First-principles data

[GAM] CuHg2GaSe4 [I-4, No. 82], sheared by +2.25% between the [110] and [001] axes: lowest optical phonon at the zone centre (negative if imaginary) = 31.59 cm⁻¹
[r2SCAN] ordered Cd0.4Hg0.4Zn0.2S [R3m, No. 160], under biaxial strain of -0.75% in the (0001) plane: lowest optical phonon at the zone centre (negative if imaginary) = 18.22 cm⁻¹
[r2SCAN+D3(BJ)] InGaSTe [P-3m1], -0.5% biaxial strain in the (0001) plane: lowest optical phonon at the zone centre (negative if imaginary) = 19.47 cm⁻¹
[PET-MAD-S 1.6 (machine-learned potential)] half-Heusler ZrPdSn: lowest optical phonon at the zone centre (negative if imaginary) = 173.9 cm⁻¹
[PBEsol] YPt4CuGa2 [P4/mmm, No. 123]: lowest optical phonon at the zone centre (negative if imaginary) = -43.97 cm⁻¹
[HSE06] SrLi2PtPb [I4mm]: lowest optical phonon at the zone centre (negative if imaginary) = 62.91 cm⁻¹
[SevenNet-0 (machine-learned potential)] ordered Rb0.5Na0.5HCl2 [I422, No. 97]: lowest optical phonon at the zone centre (negative if imaginary) = -774.4 cm⁻¹
[HSE06] bismuth tetratitanate [C2/m, No. 12], +0.5% [010] uniaxial strain: lowest optical phonon at the zone centre (negative if imaginary) = -67.08 cm⁻¹
[HISS] CaAu2Sn2 [I4/mmm, No. 139]: lowest optical phonon at the zone centre (negative if imaginary) = -35.45 cm⁻¹
[r2SCAN] ordered Cd0.25Hg0.75Te [Amm2, No. 38]: lowest optical phonon at the zone centre (negative if imaginary) = 16.34 cm⁻¹
[HSE06] WRu2Ni [I4/mmm, No. 139]: lowest optical phonon at the zone centre (negative if imaginary) = 130.3 cm⁻¹
[Stillinger-Weber (force field)] Cd5Hg2S6Se [Imm2]: lowest optical phonon at the zone centre (negative if imaginary) = 40.10 cm⁻¹
[HSE06] Mn2CoZn [P4mm, No. 99]: lowest optical phonon at the zone centre (negative if imaginary) = 145.1 cm⁻¹
[SevenNet-l3i5 (machine-learned potential)] ordered Cd0.8Hg0.2S [I-4m2, No. 119]: lowest optical phonon at the zone centre (negative if imaginary) = 28.71 cm⁻¹
[MACE-MPA-0 (machine-learned potential)] ordered LiIn0.5Al0.5SeS [C2, No. 5]: lowest optical phonon at the zone centre (negative if imaginary) = 77.99 cm⁻¹
[PBEsol] ordered Sr0.5Ca0.5F2 [Cmmm, No. 65]: lowest optical phonon at the zone centre (negative if imaginary) = 43.04 cm⁻¹, mean electronic relative permittivity = 2.108, long-wavelength refractive index (mean over directions) = 1.452
[r2SCAN] LuCo2Ge2 [I4/mmm, No. 139], -1.5% [001] uniaxial strain: lowest optical phonon at the zone centre (negative if imaginary) = 106.6 cm⁻¹
[PET-OMat-S (machine-learned potential)] FeCo2Pb [Fm-3m, No. 225]: lowest optical phonon at the zone centre (negative if imaginary) = 144.0 cm⁻¹
[PET-OMat-S (machine-learned potential)] Pb4CdS5 [I4/m, No. 87]: lowest optical phonon at the zone centre (negative if imaginary) = -49.50 cm⁻¹
[r2SCAN] CsZn4BiAs2 [P4/mmm], at 0.5 GPa: lowest optical phonon at the zone centre (negative if imaginary) = -42.31 cm⁻¹
[PET-MAD-S 1.6 (machine-learned potential)] YZrP2 [R-3m, No. 166]: lowest optical phonon at the zone centre (negative if imaginary) = 125.2 cm⁻¹
[r2SCAN] BaCu2GeS3Se [P1, No. 1]: lowest optical phonon at the zone centre (negative if imaginary) = 34.97 cm⁻¹
[r2SCAN] copper(I) tetracyanoborate [P-43m, No. 215]: lowest optical phonon at the zone centre (negative if imaginary) = 81.25 cm⁻¹
[HSEsol] ScRuGa [Cmcm, No. 63]: lowest optical phonon at the zone centre (negative if imaginary) = 130.2 cm⁻¹
[PBEsol] MoPt2 [Immm, No. 71], -0.5% [100] uniaxial strain: lowest optical phonon at the zone centre (negative if imaginary) = 111.0 cm⁻¹
[HSE12s] scheelite lutetium vanadate, at 20 gigapascals: lowest optical phonon at the zone centre (negative if imaginary) = 131.3 cm⁻¹
[SOGGA] Ca2HgP2 [I4/mmm, No. 139]: lowest optical phonon at the zone centre (negative if imaginary) = 53.18 cm⁻¹
[PBEsol] KLi5Bi2 [P3m1]: lowest optical phonon at the zone centre (negative if imaginary) = 30.67 cm⁻¹
[PBEsol] FeNi2Se4 [C2/m] (remark: doubtful: it relaxed to a cell whose proportions differ from the given one's by over 8%): lowest optical phonon at the zone centre (negative if imaginary) = 65.97 cm⁻¹
[r2SCAN] Zr2Fe2Al [Immm]: lowest optical phonon at the zone centre (negative if imaginary) = 134.3 cm⁻¹
[PET-OMAD-S+D3(BJ) (machine-learned potential)] ordered In0.2Al0.8As0.4Sb0.6 [Cm, No. 8], +2% [010] uniaxial strain: lowest optical phonon at the zone centre (negative if imaginary) = 39.02 cm⁻¹
[PET-OMat-S (machine-learned potential)] Cd2HgSe3 [Imm2]: lowest optical phonon at the zone centre (negative if imaginary) = 27.47 cm⁻¹, mean lattice thermal conductivity at 300 K = 1.984 W/(m K), mean lattice thermal conductivity at 300 K with a single isotope of each element = 1.998 W/(m K)